| Compound | Space group | Theory | ΔEf [eV atom⁻¹] | measured |
|---|---|---|---|---|
| AlMnSi | P4/mmm | r²SCAN+rVV10 | -0.24 | - |
| Rb2PdBi2 | Cmcm | r²SCAN+rVV10 | -0.46 | - |
| magnesium tellurite | R-3 | HSE06+D3 | -1.80 | - |
| ternary skutterudite Ge3Ir2Se3 | R-3 | DFT-r2SCAN | -0.52 | - |
| strontium amide | P2_1/c | r²SCAN+rVV10 | -0.67 | Sr(NH2)2 (I41/amd): formation enthalpy -83.2 kcal/mol (298 K) |
| Sn5Pd5Ta4 | I-4 | DFT-r2SCAN | -0.23 | - |
| Ti3HfN | Pmn2_1 | DFT-r2SCAN | -0.84 | - |
| BiCo2Ta2KSb2 | P3m1 | DFT-r2SCAN | -0.18 | - |
| FeMn8Ge7N16 | I-4 | DFT-r2SCAN | -0.38 | - |
| PaYO4 | I4_1/amd | DFT-r2SCAN | -4.02 | - |
| TaNS | R-3m | DFT-HSE06 | -1.15 | - |
| LiSi3As3 | Pnma | r²SCAN+rVV10 | -0.24 | - |
| iridium ditelluride | P2/m | vdW-DF-cx | -0.25 | - |
| BiSrRb | Pnma | DFT-r2SCAN | -0.88 | - |
| Mo9In2Cu2Se11 | C2/c | DFT-HSE06 | -0.54 | - |
| SnBi2S4 | R-3m | DFT-r2SCAN | -0.40 | - |
| LaB2C2 | P4/mbm | DFT-r2SCAN | -0.53 | - |
| ordered Sr0.5Ca0.5ZnOTe | P3m1 | DFT-r2SCAN | -1.80 | - |
| Al9Ga6ZrLi4 | R-3m | DFT-r2SCAN | -0.20 | - |
| barium tin oxide | P6_3/mmc | DFT-HSE06 | -2.18 | - |
| lithium tantalate | C2/m | DFT-r2SCAN | -2.88 | LiTaO3 (hexagonal, R3c): formation enthalpy -1419.2 kJ/mol, or -2.9418 eV/atom (298 K) |
| Ga2CdSiP4 | I-4 | DFT-r2SCAN | -0.37 | - |
| SnMg2S4 | Cmmm | r²SCAN+rVV10 | -1.20 | - |
| MnPtO4 | I41md | DFT-r2SCAN | -1.30 | - |